Computed values

r2SCAN+rVV10 run on Ni(MeCp)2 adsorbed on bare Cu(111), intact molecule, surface coverage 1.14 nm^-2 finished: shortest bond from adsorbate C to surface Cu = 2.42 Å, largest change in Ni-C bond length on adsorption = -0.029 Å, largest change in C-C bond length on adsorption = 0.014 Å